DFT results

cinnabar-type mercury selenide, Bi<sub>Se</sub>, site fraction 1/12 by rev-vdW-DF2 (remark: doubtful) -> total spin moment per cell 0.332 μB, maximum local spin moment 0.076 μB
cubic BaSnO3 (Pm-3m), Mg substituting for Sn, 1 in 8 by MS0 -> total spin moment per cell 2 μB, maximum local spin moment 0.170 μB
Ag3AsS4 (Pmn21), Se substituting for Ag (site 2 of 2), 1 in 12 by r²SCAN+rVV10 -> total spin moment per cell 1 μB, maximum local spin moment 0.275 μB
monoclinic InAl<sub>7</sub>N<sub>8</sub> (Pm), neutral V<sub>N</sub> (site 3 of 8), 32-atom host supercell by r²SCAN (remark: doubtful: the moment doesn't fit the electron count, so bands are partly filled on this k-mesh) -> total spin moment per cell 0.750 μB, maximum local spin moment 0.032 μB
trigonal Ba<sub>3</sub>Ti<sub>2</sub>PbO<sub>9</sub> (P-3m1), neutral V<sub>Ba</sub> (site 2 of 2), 30-atom host supercell by r²SCAN+rVV10 -> total spin moment per cell 2 μB, maximum local spin moment 0.212 μB
hexagonal WMoS<sub>3</sub>Se (P-6m2), Ti<sub>W</sub> (site 2 of 2), site fraction 1/6 by HSE06+D3(BJ) (remark: doubtful) -> total spin moment per cell 0.500 μB, maximum local spin moment 0.149 μB
LiFeSn2O6 (C2/c), Ru substituting for Fe, 1 in 4 by GGA-PBEsol (remark: not the ground state) -> total spin moment per cell 16 μB, maximum local spin moment 3.848 μB
monoclinic Rb<sub>2</sub>OsF<sub>2</sub>Cl<sub>4</sub> (C2/m), neutral V<sub>Rb</sub>, 36-atom host supercell by GGA-PBEsol -> total spin moment per cell 9 μB, maximum local spin moment 1.166 μB